DFT results

Calculations on the (10-10) surface plane of KSrSb [P63/mmc] (15.0 Å film) with LDA yield a work function Φ of 3.80 eV. With r2SCAN+D3(BJ), we obtain for a freestanding sheet of ZrVSe4 [P2/m] (2 layers) a work function Φ of 5.83 eV. Calculations on the (10-10) surface plane of Pd7Cu4Ga [P-3m1] (3.7 Å film) with rev-vdW-DF2 yield a work function Φ of 4.88 eV. Calculations on the (010) surface of V3B4 [Immm] (6.0 Å film) with r2SCAN yield a work function Φ of 4.48 eV. Calculations on the (11-20) surface of Nb4B2SnAs [P-6m2] (8.3 Å film) with HSE06 yield a work function Φ of 3.85 eV. With HISS, we obtain for the (110) surface plane of Ti2VCN2 [I4/mmm] (8.3 Å film) a work function Φ of 3.16 eV. With rev-vdW-DF2, we obtain for a neutral Co vacancy defect (VCo) in a sheet of CoPtSe4 (36-atom cell) a work function Φ of 5.50 eV. Calculations on a sheet of NbS2 [P-6m2] (1 layer) with r2SCAN+rVV10 yield a work function Φ of 6.23 eV. Calculations on the (10-10) surface plane of Sc3Pd2Ni [P-3m1] (3.9 Å film) with SG4 yield a work function Φ of 2.82 eV. Calculations on the (11-20) surface plane of Ti2Mo3 [R-3m] (11.0 Å film) with PBEsol yield a work function Φ of 4.66 eV. With PBEsol, we obtain for the (11-20) surface plane of BaIr [P63/mmc] (10.9 Å film) a work function Φ of 2.45 eV. Calculations on the (11-20) surface plane of Nb2GaC [R-3m] (7.8 Å film) with r2SCAN+D3(BJ)-ATM yield a work function Φ of 3.52 eV. Calculations on the (100) surface plane of Ta2NbSi2 [P4/mbm] (13.4 Å film) with WC yield a work function Φ of 4.48 eV. Calculations on the (001) surface plane of MnGaGe [I4/mmm] (11.5 Å film) with HSE06 yield a work function Φ of 4.74 eV. Calculations on the (100) surface plane of TaNi5 [Cmmm] (5.4 Å film) with PBEsol yield a work function Φ of 4.74 eV. Calculations on the (001) surface plane of ScZrGe [P4/nmm] (22.5 Å film) with HISS yield a work function Φ of 3.11 eV.